a-Si3N4 surface bearing 4.3 NH2 groups and 4.3 NH groups per nm², reaction N-H* + Ru(tmm)(CO)3 → N-Ru(CO)3(tmm·H)* (Ru(tmm)(CO)3 = tricarbonyl(trimethylenemethane)ruthenium) at a full inhibitor layer of benzenethiol (bound by PhSH + NH2* → C6H5S* + NH3; 3.4 per nm²), less one molecule per cell,, 10 Pa gas pressure, 1.16 nm² cell
functional: transition-state theory on optB88-vdW//r2SCAN+rVV10
remark: not checked against measurements; its edge-sharing tetrahedra may be unusually reactive; one patch of a glass that a learned potential made; the product can fall back, so it assumes a further step that takes 1 s; the slab has a lower form; with estimated vibrations
log10 of the net rate per site in s⁻¹ at 150 °C, ignoring competing reactions: -13.0
log10 of the net rate per site in s⁻¹ at 250 °C, ignoring competing reactions: -13.1
log10 of the net rate per site in s⁻¹ at 350 °C, ignoring competing reactions: -13.2

amorphous In-Ga-Zn oxide (In:Ga:Zn = 1:3:2), Ga atom (neighbours O at 1.85, 1.86 and 1.90 Å; H at 1.62 Å; nearest metal Ga at 2.83 Å; 1.62 Å from the defect) at an O vacancy holding one H (charge 0; as H on metal; the missing O was bonded to 2 Ga and 1 Zn; nearest metals Ga at 1.8 Å, Ga at 1.9 Å, Zn at 2.6 Å, Ga at 3.5 Å and Zn at 3.6 Å)
functional: r²SCAN
remark: not checked against measurements; a learned potential made the glass; this method's Ga and In couplings were 30 to 70% too small in two measured radicals; the isotropic part lacks core polarization; this form is never the stable one in HSE06
isotropic component of the ⁶⁹Ga hyperfine coupling tensor: 878 MHz
smallest-magnitude ⁶⁹Ga A-tensor principal value: 851 MHz
⁶⁹Ga HFC tensor principal value of intermediate magnitude: 851 MHz
largest-magnitude principal value of the ⁶⁹Ga hyperfine tensor: 931 MHz

TiI4* -> TiI3* + I* on γ-TiAl(110) with Al termination
functional: harmonic transition-state theory on r2SCAN+rVV10//rev-vdW-DF2
remark: the same calculation in rev-vdW-DF2 missed its lab check on barriers; the energy of spin polarization is rev-vdW-DF2's; DFT didn't follow the whole path; the slab's lower magnetic state isn't used
log10(k_rev/s⁻¹) at 300 °C, per site at unit coverages: -2.9
log₁₀ of the surface reaction probability per collision from the gas phase at 300 °C: 0.0

adsorbate-free W(110), Cl atom (bonded to 3 W of the surface; one of 3 alike) of reacted Si2Cl6 (split into ClSi (on W), Cl2Si (on W) and 3 × Cl (on W)), adsorption density 0.88 nm⁻²
functional: r2SCAN ΔSCF on r2SCAN+rVV10 geometries
remark: its lab check passed, but had no case like this; other products may be lower
BE(Cl 2p3/2) relative to the Fermi edge with single-line experimental calibration: 199.60 eV

Ge(100)-(2×1) with H-Ge-Ge-H surface dimers (one H per dimer atom), reaction Ge-H* + Ge2H6 → Ge-GeH2(GeH3)* + H2, 10 Pa gas pressure, 1.28 nm² cell
functional: transition-state theory on optB88-vdW//r2SCAN+rVV10
remark: r2SCAN+rVV10 missed its lab check on sticking probabilities; a lower path may exist
k_B T² d ln k/dT for the reaction from the adsorbed state at 250 °C: 1.45 eV
lg(k/s⁻¹) for the reaction starting from the adsorbed state, 250 °C: -1.7
log10 of the reverse rate constant in s⁻¹ at 250 °C: -8.6
decadic logarithm of the reaction probability per incident molecule at 250 °C: -14.0

freestanding ZrO2 membrane with (210) faces and 7 cation layers, derived from the antipolar orthorhombic Pbca polymorph, indexed with a = 10.1 Å, b = 5.3 Å, c = 5.1 Å, no adsorbates
functional: r2SCAN+rVV10
remark: the same calculation in HSE06 missed its lab check; the k-mesh can miss a band edge
E_vac − E_VBM(bulk) on the side with the higher vacuum level: 6.38 eV
ionization energy (IE) from the bulk VBM to the lower of the two faces' vacuum levels: 6.25 eV

NiSi2 (Fm-3m), free-standing 0.76 nm thick (110) film, 4 atomic layers
functional: r²SCAN
geometry-optimised interlayer separation (layers 1 and 2 from the top): 1.887 angstrom
geometry-optimised interlayer separation (layers 2 and 3 from the top): 1.917 angstrom
geometry-optimised interlayer separation (layers 3 and 4 from the top): 1.887 angstrom

theta-Al2O3 (100) slab model (space group C2/m, 6 cation layers, no substrate), hkl for a 11.8 × 2.9 × 5.6 Å cell, adsorbate-free, in-plane cell optimized, areas quoted as cleaved
functional: r2SCAN on r2SCAN+rVV10 geometries
remark: not checked against measurements
surface energy σ (mean of both faces): 0.78 J m⁻²
energy relative to the bulk α (corundum, R-3c) phase: 185.9 meV per cation
energy of the crystal that it was cut from relative to the bulk α (corundum, R-3c) phase: 54.6 meV per cation
abs(E_vac(top face) − E_vac(bottom face)): 0.00 eV

S at the Σ3(111)[1-10] symmetric tilt CTB of fcc Cu, replacing Cu, 1.51 solute atoms per nm²
functional: r2SCAN + Landauer transport
remark: this method missed its lab check on pure metals' clean boundaries; the solute hardly binds there; the solute's site lies off the boundary plane; may not be converged
solute contribution to the specific grain boundary resistance: 0.222 fΩ m²
RA product: 0.247 fΩ m²
mean electron reflection probability: 21.6 %
Landauer conductance per unit area: 0.8753 ×10¹⁵ S/m²

amorphous InGaZnO4, Zn atom (bonded to 5 O; 3.93 Å from the defect) at an O vacancy (charge 0; the missing O was bonded to 1 In, 1 Ga and 2 Zn; nearest metals Ga at 1.8 Å, In at 2.3 Å, Zn at 2.5 Å, Zn at 2.5 Å and Zn at 3.2 Å)
functional: r²SCAN
remark: such values missed their lab check; a learned potential made the glass; the sign means little, as η is near 1
⁶⁷Zn NQCC (C_Q): -15.3 MHz
quadrupolar asymmetry parameter η_Q: 0.99

amorphous form of In2O3, O atom (bonded to 4 In at 2.08 to 2.56 Å), quenched structure 1, no defects
functional: r²SCAN
remark: such values missed their lab check; a learned potential made the glass
oxygen-17 quadrupolar coupling C_Q: 2.98 MHz
quadrupolar asymmetry parameter η_Q: 0.79

polar orthorhombic HfO2 containing Sn on 3.12% of cation sites and uncompensated V_O on 1.56% of O sites, cell and ions relaxed to zero stress, single Hf31SnO63 SQS cell, single-domain state, 1 along the long axis, 3 along P measured from the fluorite phase
functional: r2SCAN+rVV10
remark: not checked against measurements
second-order elastic constant C44: 93 GPa
second-order elastic constant C55: 93 GPa
second-order elastic constant C66: 130 GPa

amorphous In-Zn-O with In:Zn = 2:1, In atom (bonded to 5 O; 2.77 Å from the defect) at an O vacancy holding two H (charge 0; as two H on metals; the missing O was bonded to 4 In; nearest metals In at 2.1 Å, In at 2.2 Å, In at 2.7 Å, In at 3.0 Å and In at 3.5 Å)
functional: r²SCAN
remark: such values missed their lab check, which had only other elements; a learned potential made the glass; the structure isn't a minimum in HSE06
indium-115 quadrupolar coupling C_Q: 117 MHz
quadrupolar asymmetry parameter η_Q: 0.62

gas-phase reaction SiH2(AsH3) → SiH2 + AsH3
functional: a collision-limit estimate on ωB97M(2)//PBE0-D3(BJ)
remark: not checked against measurements; a species has a lower, rearranged form
upper bound on log10(k∞/s⁻¹) at 200 °C: 8.2
upper bound on log10(k∞/s⁻¹) at 300 °C: 9.7
upper bound on log10(k∞/s⁻¹) at 400 °C: 10.6

180°-twisted PtSe2 bilayer with AbC AcB stacking, under a normal load of 4 GPa, stacking sequence read from the bottom, uppercase = anion
functional: rev-vdW-DF2
remark: not checked against measurements
VB edge position relative to E_vac on the upper side: -5.028 eV
conduction band minimum relative to the top vacuum level: -4.707 eV

4H-SiC, antisite Si on the C sublattice, 4H polytype, charge +1, spin 1/2, on the quasi-cubic site of C, about C1 symmetry, nucleus: Si with 3 C at 1.87 to 1.88 Å and 1 Si at 2.16 Å, 2.16 Å from the atom with the most spin
functional: r2SCAN on HSE06 geometries
Voronoi atomic spin population ρ: 0.000 electrons

Al(CH3)2F adsorbed on the Al-terminated Al3Ti(110) surface
functional: detailed balance with unit sticking on r2SCAN+rVV10//rev-vdW-DF2
remark: the same calculation in rev-vdW-DF2 missed its lab check on binding energies; some starts fell apart, so it may be short-lived
common logarithm of the desorption rate coefficient k_des in s⁻¹ at 200 °C: 1.6
common logarithm of the desorption rate coefficient k_des in s⁻¹ at 300 °C: 4.4
common logarithm of the desorption rate coefficient k_des in s⁻¹ at 400 °C: 6.3

Si(CH3)3(N(C(CH3)(NCH(CH3)2))(CH(CH3)2)) adsorbed on Co(0001)
functional: optB88-vdW//rev-vdW-DF2
remark: the same calculation in rev-vdW-DF2 missed its lab check on binding energies
adsorption free energy in the harmonic approximation at 200 °C and 10 Pa: 0.19 eV
adsorption free energy in the harmonic approximation at 300 °C and 10 Pa: 0.48 eV
adsorption free energy in the harmonic approximation at 400 °C and 10 Pa: 0.77 eV

dissociative electron ionisation of an isolated C3F3 molecule giving neutral CFCCF, F⁺ and 2 outgoing electrons, parent molecule: trifluoropropargyl radical
functional: r2SCAN-D4//ωB97X-D3(BJ)
remark: not checked against measurements; a ground state's spin is unsure
E_th (thermochemical, 0 K): 22.60 eV

Co2YSi2 (I4/mmm, No. 139), (110) single crystal, transport along [1-10], fully diffuse surface scattering (p = 0)
functional: r2SCAN + a Boltzmann size-effect model
remark: not checked against measurements; its bulk resistivity comes from a calculation that missed its lab check
film resistivity ρ at t = 5 nm, T = 295 K: 29.5 μΩ-cm
film resistivity ρ at t = 10 nm, T = 295 K: 23.2 μΩ-cm
film resistivity ρ at t = 20 nm, T = 295 K: 19.7 μΩ-cm

zinc-blende InP (F-43m, No. 216), Si at the P position, defects of charge -1 at 1 × 10²⁰ cm⁻³, no scattering by free electrons or holes
functional: PBEsol (partly with r2SCAN force constants) + T-matrix and Boltzmann transport
remark: the same calculation in r2SCAN missed its lab check on dopants that give free carriers; the change in the bonds probably reaches beyond the atoms calculated
κ_L (300 K, defect mass perturbation only): 51.0 W/m·K

clean Si0.75Ge0.25(001) surface with (2×1) periodicity, reaction GeH4(g) → GeH3* + H* (dissociative adsorption) at the two atoms of one dimer (bare Si and bare Si), 2.41 nm² slab cell
functional: transition-state theory on rev-vdW-DF2//r2SCAN+rVV10
remark: r2SCAN+rVV10 missed its lab check on barriers; one random arrangement of the alloy
decadic logarithm of the rate per available site in 1/s, from the gas phase over the barrier, at 1 Torr and 400 °C: 2.3
decadic logarithm of the rate per available site in 1/s, from the gas phase over the barrier, at 1 Torr and 600 °C: 2.5
decadic logarithm of the rate per available site in 1/s, from the gas phase over the barrier, at 1 Torr and 800 °C: 2.6
decadic logarithm of the rate per available site in 1/s, from the gas phase over the barrier, at 1 Torr and 1000 °C: 2.8
log10 of the surface reaction rate constant in s⁻¹, starting from the adsorbed state, at 400 °C: 8.8
log10 of the surface reaction rate constant in s⁻¹, starting from the adsorbed state, at 600 °C: 9.6

gas-phase dissociation GeMe3(dmae) → GeMe2(dmae) + CH3, dmae: 2-dimethylaminoethoxo
functional: B2GP-PLYP-D3(BJ)//ωB97X-D3(BJ)
remark: not checked against measurements
bond dissociation energy at 0 K: 3.28 eV

otherwise H-covered GaN(0001), with one Mg atom in the nearest like top site that isn't bonded to the site, reaction CH3* + H* → CH4(g) (recombinative desorption) at two neighbouring top atoms (Ga-CH3 and Ga-H), H on three top atoms in four, 1.05 nm² cell
functional: RPBE//r2SCAN+rVV10
remark: not checked against measurements; other bonds change too; the surface rearranged as it relaxed
reaction energy including product desorption: -0.49 eV
energy change of reaction up to the adsorbed products: -0.31 eV